Calculated properties

## VRuCoGa(110) slab (P4mm, tetragonal), 8.4 Å thick film
MVS results
mean density of states in a window of roughly ±0.2 eV centred on E_F: 0.565 states/eV per atom
spin polarization near E_F: -6.23 %
maximum local spin moment: 0.838 μB

## Fe2Al3(001) slab (I4/mmm, tetragonal), 21.4 Å thick film
WC results
mean density of states in a window of roughly ±0.2 eV centred on E_F: 0.858 states/eV per atom
maximum local spin moment: 0.000 μB
spin polarization near E_F: -8.66 %